Simulation summary

r²SCAN on r²SCAN+rVV10 geometries gives a free-standing (-111) slab of monoclinic (P21/c) Hf0.5Zr0.5O2 with 6 cation layers (Hf and Zr in alternate planes, bare, doped with 1 Ba for Hf and 1 O vacancy per 44 Å² cell, dopants in the outermost cation layer) (remark: the same calculation in r2SCAN+rVV10 missed its lab check) a segregation energy of barium relative to its mid-film position, negative means favorable of -3.063 eV per Ba. PBEsol on r²SCAN+rVV10 geometries predicts that a free-standing (001) slab of polar orthorhombic (Pca21) ZrO2 with 6 cation layers (polar axis c, 1×2 cell, with 2 × (OH⁻ added on the positive face and H⁺ added on the negative face), doped with 1 Ba for Zr and 1 O vacancy per 53 Å² cell, dopants in the outermost cation layer at the polarization's positive face) (remark: the same calculation in r2SCAN+rVV10 missed its lab check; includes a lasting rearrangement of the host) has a segregation energy of barium relative to its mid-film position, negative means favorable of -1.961 eV per Ba.